Calculated properties

monoclinic Al5As2PSb2 (space group Cm, #8), +2.4% uniaxial strain along [001]
functional: DFT (PBE)
remark: doubtful
mean electron effective mass: 0.36 electron masses

matlockite-type SrFCl (space group P4/nmm)
functional: DFT (PBE)
mean electron effective mass: 0.39 electron masses

monoclinic AlGa2N3 (space group Cm, #8), -1.5% uniaxial strain along [100]
functional: DFT (PBE)
mean electron effective mass: 0.21 electron masses

trigonal AlBN2 (space group P3m1, #156)
functional: r2SCAN meta-GGA
mean electron effective mass: 0.49 electron masses

monoclinic InN4Sc3 (space group P21/m, #11), +0.75% uniaxial strain along [100]
functional: DFT (PBE)
mean electron effective mass: 0.45 electron masses

tetragonal Ba3Sn2 (space group P43212, #96), -1.5% uniaxial strain along [001]
functional: PBE+D3(BJ)
remark: doubtful: the k-points may have missed a band edge, or a crossing of bands
mean electron effective mass: 1.32 electron masses

rhombohedral Al3InO8Zn2 (space group R-3m, #166), +2.4% shear strain between [1-100] and [0001]
functional: PBE+D3(BJ)
mean electron effective mass: 0.30 electron masses

trigonal Ga4SSe3 (space group P3m1, #156)
functional: DFT-LDA
mean electron effective mass: 0.16 electron masses

CdCl2 (space group R-3m)
functional: DFT-LDA
mean electron effective mass: 0.35 electron masses

rhombohedral scandium orthoaluminate (space group R3, #146), R3 order with 50% unlike pairs
functional: DFT (PBE)
remark: doubtful
mean electron effective mass: 3.71 electron masses

tetragonal MoO6W (space group P4cc, #103), +1.5% uniaxial strain along [001]
functional: AM05
remark: doubtful
mean electron effective mass: 0.23 electron masses

Cd5S4Se (space group Imm2)
functional: r2SCAN meta-GGA
mean electron effective mass: 0.14 electron masses

tetragonal GeLi2PbS4 (space group I-4, #82), -3% biaxial strain in the (001) plane, other dimensions held
functional: PBE+D3(BJ)
mean electron effective mass: 0.83 electron masses

rhombohedral Hf3N8Si3 (space group R3, #146), +2.25% uniaxial strain along [0001]
functional: DFT (PBE)
mean electron effective mass: 0.90 electron masses

orthorhombic BiHf2KO6 (space group Pmm2, #25), -1.5% uniaxial strain along [100]
functional: DFT (PBEsol)
remark: doubtful
mean electron effective mass: 1.22 electron masses

h-boron nitride (space group P63/mmc, #194)
functional: rVV10
mean electron effective mass: 0.55 electron masses